{"compound": "gaseous TiMe3", "system": "name: trimethyltitanium", "method": "G0W0@ωB97X-D3(BJ)//ωB97X-D3(BJ)", "remark": "not checked against measurements", "IE of occupied level 7, numbered from the top with degenerate levels merged [eV]": 21.3}